First-principles data

Q: What does DFT (r2SCAN) give for InN2Sc in P4/mmm, tetragonal (+3.6% uniaxial strain along [110])?
A: The lowest optical phonon frequency at Γ (imaginary shown as negative) is 64.10 1/cm.

Q: What does DFT (PBE) give for AlNbO4 in Cmmm, orthorhombic (+3% uniaxial strain along [001], other dimensions held)?
A: The lowest optical phonon frequency at Γ (imaginary shown as negative) is -153.6 1/cm.

Q: What does SevenNet-0 (machine-learned potential) give for Ge2HfO6Ti in I4mm, tetragonal?
A: The lowest optical phonon frequency at Γ (imaginary shown as negative) is -177.6 1/cm.

Q: What does DFT (PBEsol) give for anti-CdI2-type CW2 (+1.6% biaxial strain in the (0001) plane)?
A: The lowest optical phonon frequency at Γ (imaginary shown as negative) is 140.3 1/cm.